Computed values

DFT (r2SCAN) predicts that ScHfRh₄Si₂ [Amm2, No. 38] has a field gradient Vzz (Sc) of -1.89 ×10²¹ V/m², a field gradient's asymmetry (Sc) of 0.49, a quadrupole coupling size (Sc) of 10.1 MHz, a highest NQR line (Sc) of 2.10 MHz, a field gradient Vzz (Hf) of 10.9 ×10²¹ V/m² and a field gradient's asymmetry (Hf) of 0.91.
r2SCAN+U predicts that NiV3O8 [C2] has a field gradient Vzz (Ni) of -5.07 ×10²¹ V/m², a field gradient's asymmetry (Ni) of 0.85, a quadrupole coupling size (Ni) of 19.9 MHz and a highest NQR line (Ni) of 11.1 MHz.